Q: What does rev-vdW-DF2 give for SiH$_4$_ads on molybdenum (110) (remark: some starts fell apart, so it may be short-lived)?
A: The shortest Si–Mo bond length between adsorbate and surface is 2.51 Å, the shortest H–Mo bond length between adsorbate and surface is 1.82 Å and the length of the longest Si-H bond within the adsorbed species is 1.77 Å.

Q: What does rev-vdW-DF2 give for SiH$_3$I adspecies on the Si termination of Mo$_3$Si(110) (remark: some starts fell apart, so it may be short-lived)?
A: The shortest Si–Mo bond length between adsorbate and surface is 2.58 Å, the shortest Si(adsorbate)–Si(surface) bond length is 2.67 Å, the shortest H–Mo bond length between adsorbate and surface is 1.82 Å, the shortest I–Si bond length between adsorbate and surface is 3.07 Å, the length of the longest Si-H bond within the adsorbed species is 1.71 Å and the d_Si–I of the adsorbed species is 2.62 Å.